Crystal, System, Method, Remark, Initial-state O 1s core-level binding energy shift relative to the O average in the defect-free film [eV], Initial-state O 1s core-level binding energy shift relative to the same atom in the defect-free structure [eV]
"InGaZnO4 (amorphous, quench rate = 3 K/ps)", "O atom (bonded to 2 In and 1 Ga; 2.64 Å from the defect) at interstitial H (charge -1; as H on metal; nearest metals In at 1.9 Å, In at 2.0 Å, Ga at 2.7 Å, Ga at 2.8 Å and Zn at 3.0 Å)", r²SCAN, "not checked against measurements; a learned potential made the glass; usually not the lowest form at this charge; without the cell's charged background, about 0.2 eV higher per unit of positive charge; with the core hole its sign may differ", -0.01, -0.20